Calculated properties

Task: estimate the HSE result for strontium iron tin oxide (SrFe$_{2}$SnO$_{6}$) in P4/mmm, no. 123.
Answer: calculated band gap 0.0 eV

Q: What does r²SCAN give for Pb$_{3}$Se$_{2}$Te in C2/m, no. 12 (C2/m order)?
A: The mass per unit volume is 8.036 g/cc, the mean nearest-neighbour distance is 3.104 angstrom, the a is 7.713 angstrom, the b is 13.37 angstrom, the lattice parameter c is 7.714 angstrom and the β (conventional cell) is 109.5 degrees.

Q: What does GGA-PBEsol give for a sheet of ReWTe4?
A: The mean nearest-neighbour distance is 2.698 angstrom, the geometric thickness (center to center of the outermost atoms) is 4.072 angstrom, the a is 3.347 angstrom, the b is 6.107 angstrom and the ⟨d⟩ from the Re site to its 6 NNs is 2.742 angstrom.

Task: estimate the GGA-PBE result for ordered Ge$_{0.5}$Si$_{2.5}$N$_{4}$ in R$\bar{3}$m, no. 166.
Answer: effective mass of electrons 0.34 m0

Q: What does HSE06@PBE give for In2Au2O3S3 in C2 (+2% biaxial strain in the (100) plane, other dimensions held)?
A: The calculated band gap is 0.9 eV.

Q: What does SevenNet-l3i5 (machine-learned potential) give for Hg4TeSeS2 in Cm (remark: without LO-TO splitting)?
A: The maximum zone-center phonon frequency (no LO-TO splitting) is 225 cm-1.

Q: What does SCAN give for ZrMoN2 in P3m1 (on the lattice of TiMoN2)?
A: The density of states within about 0.2 eV of the Fermi energy is 0.436 states/eV per atom and the ⟨v$_{F}$⟩ is 2.463 10⁵ m/s.

Task: estimate the r²SCAN result for CHfNTi in P4/mmm, no. 123.
Answer: density of states within about 0.2 eV of the Fermi energy 0.295 states/eV per atom and ⟨v$_{F}$⟩ 6.772 10⁵ m/s

Q: What does r²SCAN give for Ga$_{2}$NP in P$\bar{3}$m1, no. 164?
A: The mass per unit volume is 5.872 g/cc, the mean nearest-neighbour distance is 2.288 angstrom, the a is 3.111 angstrom, the lattice parameter c is 6.222 angstrom and the ⟨d⟩ from the Ga site to its 3 NNs is 2.189 angstrom.

Q: What does GGA-PBE give for Tm$_{3}$Ni$_{3}$Pb$_{4}$ intermetallic in I$\bar{4}$3d, no. 220?
A: The a is 9.622 angstrom.

Task: estimate the r²SCAN result for Ge$_{2}$Si$_{2}$TaTi in F222, no. 22 (-0.75% uniaxial strain along [100]).
Answer: a 4.869 angstrom, b 8.518 angstrom, lattice parameter c 8.683 angstrom, mass per unit volume 7.936 g/cc, mean nearest-neighbour distance 2.570 angstrom and smallest first-neighbour distance of silicon 2.549 angstrom

Q: What does GGA-PBEsol give for MnZrO3 in R-3?
A: The atomic volume is 12 Å³ per atom.

Q: What does GGA-PBEsol give for Mg$_{2}$N$_{4}$SiSn in I$\bar{4}$, no. 82 (+3% biaxial strain in the (100) plane)?
A: The energy relative to the unstrained structure is 13.40 meV per atom and the ⟨σ$_{∥}$⟩ (tension positive) is 5.709 GPa.

Task: estimate the GGA-PBEsol result for a sheet of ZnHgBr4 (+1.2% biaxial strain in its plane).
Answer: mean nearest-neighbour distance 2.653 angstrom, geometric thickness (center to center of the outermost atoms) 3.047 angstrom, smallest first-neighbour distance of zinc 2.604 angstrom and maximum first-shell bond length around zinc 2.653 angstrom

Q: What does MACE-MPA-0 (machine-learned potential) give for Li2Nb2O3Te3 in R3?
A: The atomic volume is 19 Å³ per atom.

Task: estimate the r2SCAN+rVV10 result for magnesium nickel oxide (MgNiO$_{2}$) in C2/m, no. 12.
Answer: highest spin moment of any atom 1.669 Bohr magnetons